[r2SCAN+rVV10//rev-vdW-DF2] loss of one H atom from adsorbed H2O2 to the Rh(111) surface, leaving OOH* and H*, at a chlorine precoverage of 6.0 atoms per nm², 1.01 nm² of surface per periodic cell (remark: the same calculation in rev-vdW-DF2 missed its lab check on clean surfaces' barriers; an adsorbed state may be short-lived; the slab's lower magnetic state isn't used): energy barrier for the surface reaction from the adsorbed initial state = 0.80 eV, reverse barrier height, E_b,rev, from products at infinite separation on the surface = 0.41 eV
[rev-vdW-DF2] surface reaction CH3CH(CH2)CH3* → CH3C(CH2)CH3* + H* over η2-CuAl(001) (Al/Cu termination, b < c < a setting) (remark: this method missed its lab check; the barrier may be too low, as DFT didn't follow the whole path): energy barrier for the surface reaction from the adsorbed initial state = 0.99 eV
[optB88-vdW//rev-vdW-DF2] reaction Ru(C6H6)(chd)* → Ru(cyclo[CCHCHCHCHCH])(chd)* + H* on Ru(10-15) precovered with 1.2 chd per nm², 1.69 nm² cell, chd: 1,3-cyclohexadiene (remark: the same calculation in rev-vdW-DF2 missed its lab check on clean surfaces' barriers; an adsorbate's ring lies on the surface, and has nearly left its metal): energy barrier for the surface reaction from the adsorbed initial state = 0.78 eV
[rev-vdW-DF2] reaction Ir(MeCp)(chd)* → Ir(cyclo[C(CH2)CHCHCHCH])(chd)* + H* on Ir(100), chd: 1,3-cyclohexadiene (remark: this method missed its lab check; an adsorbate's ring lies on the surface, and has nearly left its metal): energy barrier for the surface reaction from the adsorbed initial state = 0.78 eV
[optB88-vdW//rev-vdW-DF2] dissociation of adsorbed HCOOH into adsorbed HCOO and H on N(CH3)2-precovered Mo(110) (2.7 N(CH3)2 per nm²), 1.12 nm² of surface per periodic cell (remark: the same calculation in rev-vdW-DF2 missed its lab check on clean surfaces' barriers): energy barrier for the surface reaction from the adsorbed initial state = 0.44 eV, reverse barrier height, E_b,rev, from products at infinite separation on the surface = 1.84 eV, ΔE_TS relative to the clean surface (gas-phase reference for both) = -0.14 eV
[rev-vdW-DF2] the reaction Ni(CH3C(O)CHC(CH2)O)(acac)* → Ni(acac)* + CH3C(O)CHC(CH2)O* on Al-terminated Ni2Al3(10-11), acac: acetylacetonate (remark: this method missed its lab check; the barrier may be far too high, as the path may not begin at the reactant's lowest pose): energy barrier for the surface reaction from the adsorbed initial state = 0.87 eV
[r2SCAN+rVV10//rev-vdW-DF2] reaction Cu(P(CH3)3)(Cp)* → Cu(Cp)* + P(CH3)3* on Al-terminated θ-CuAl2(001) precovered with 6.6 CH3 per nm², 1.83 nm² of surface per periodic cell (remark: the same calculation in rev-vdW-DF2 missed its lab check on clean surfaces' barriers; the surface itself rearranges; the layer rearranges into a higher form than its reference, and a lower one may exist): energy barrier for the surface reaction from the adsorbed initial state = 0.79 eV, energy of the activated complex relative to the reactant in the gas phase = 0.32 eV
[RPBE//rev-vdW-DF2] dissociation of adsorbed SiCl2CH3 into adsorbed CH3 and SiCl2 on Ni/Si-terminated NiSi(010) (lattice parameters b < a < c): energy barrier for the surface reaction from the adsorbed initial state = 1.06 eV